DFT results

crystal; space group; theory; theoretical band gap [eV]
barium strontium calcium silicide (Ba3SrCa4Si4); Pm; DFT-HSE06; 0.7
lithium antimonate; Pnna; DFT-HSE06; 4.3
strontium copper gallium nitride (SrCuGaN2); P3m1; DFT-HSE06; 0.0
Ca2Ga2O5; Ima2; r2SCANh; 3.9